Simulation summary

r²SCAN gives a Si vacancy with 2 N in place of 2 C beside it near the interface of SiO2 on the polar faces of 4H-SiC (3.2 Å into the 4H-SiC from interface 1, the Si face, (0001), of 4H-SiC against SiO2) (remark: one site in one model; the same calculation in HSE06 missed its lab check) an E(-1/-2) − EV in terms of the 4H-SiC valence band edge of 1.84 eV.